First-principles data

formula & system & theory & remark & result \\
\hline
solid Al2(NEt2)2(tBu)Cl3 & hypothetical molecular crystal built by substitution into the Ga analogue's structure, P21/c, 4 f.u. per primitive cell & r2SCAN-D4//rev-vdW-DF2 & the same calculation in rev-vdW-DF2 missed its lab check on differences between like compounds & static sublimation energy (no vibrations) 110.8 kJ/mol; sublimation enthalpy at 298 K (estimated as the static energy minus 2RT) 105.8 kJ/mol; D4 dispersion part of the static sublimation energy 70.7 kJ/mol \\
solid Co(cod)(C5H5) & P21/c phase, molecular solid, 4 formula units in each primitive cell & rev-vdW-DF2 & this method missed its lab check on differences between like compounds; this functional's sublimation energies depend on the pseudopotentials & static sublimation energy (no vibrations) 104.1 kJ/mol; sublimation enthalpy at 298 K 98.4 kJ/mol; energy to separate the crystal into unrelaxed molecules 105.2 kJ/mol; energy change of a free molecule on relaxing from its shape in the crystal -1.0 kJ/mol \\
solid W(iPr-guan)(C3H7N)Cl3 (C3H7N has SMILES CC(C)[N-2]) & ordered model of a disordered molecular solid, P-1 symmetry, primitive-cell Z = 2 & r2SCAN-D4//rev-vdW-DF2 & the same calculation in rev-vdW-DF2 missed its lab check on differences between like compounds & static sublimation energy (no vibrations) 127.1 kJ/mol; sublimation enthalpy at 298 K (estimated as the static energy minus 2RT) 122.1 kJ/mol; D4 dispersion part of the static sublimation energy 72.8 kJ/mol \\
solid Ga2(C4H10N2O2)(iPr)4 (C4H10N2O2 has SMILES CN([O-])CCN(C)[O-]) & P-1 phase, molecular solid, 2 formula units in each primitive cell & r2SCAN-D4//rev-vdW-DF2 & the same calculation in rev-vdW-DF2 missed its lab check on differences between like compounds & static sublimation energy (no vibrations) 124.7 kJ/mol; sublimation enthalpy at 298 K (estimated as the static energy minus 2RT) 119.8 kJ/mol; D4 dispersion part of the static sublimation energy 79.1 kJ/mol \\
solid Lu(C2H12B2N)3(thf) (C2H12B2N has SMILES [BH3-][N+]([BH3-])(C)C) & P21/c phase, molecular solid, 4 formula units in each primitive cell & rev-vdW-DF2 & this method missed its lab check on differences between like compounds; this functional's sublimation energies depend on the pseudopotentials & static sublimation energy (no vibrations) 159.4 kJ/mol; sublimation enthalpy at 298 K (estimated as the static energy minus 2RT) 154.5 kJ/mol; energy to separate the crystal into unrelaxed molecules 165.8 kJ/mol; energy change of a free molecule on relaxing from its shape in the crystal -6.3 kJ/mol \\
Zn(C10H22N2)Cl2(s) (C10H22N2 = CN(C)C1CCCCC1N(C)C in SMILES notation) & ordered model of a disordered molecular solid, P21/c symmetry, primitive-cell Z = 4 & PBE0-D4//rev-vdW-DF2 & the same calculation in rev-vdW-DF2 missed its lab check on differences between like compounds & static sublimation energy (no vibrations) 128.5 kJ/mol; sublimation enthalpy at 298 K (estimated as the static energy minus 2RT) 123.5 kJ/mol; D4 dispersion part of the static sublimation energy 92.6 kJ/mol \\
sublimation 1/2 Sn2(OiPr)2Cl2(s) → SnC3ClH7O(g) & P21/c phase, molecular solid, 2 formula units in each primitive cell & rev-vdW-DF2 & this method missed its lab check on differences between like compounds; the molecule's bonding changes as it leaves the crystal; this functional's sublimation energies depend on the pseudopotentials & static sublimation energy (no vibrations) 148.9 kJ/mol; sublimation enthalpy at 298 K 143.9 kJ/mol \\
solid Co(acac)(tfac)2 & crystalline molecular solid of P212121 symmetry, 4 formula units per primitive unit cell & r2SCAN-D4//rev-vdW-DF2 & the same calculation in rev-vdW-DF2 missed its lab check on differences between like compounds & static sublimation energy (no vibrations) 126.3 kJ/mol; sublimation enthalpy at 298 K (estimated as the static energy minus 2RT) 121.3 kJ/mol; D4 dispersion part of the static sublimation energy 70.9 kJ/mol \\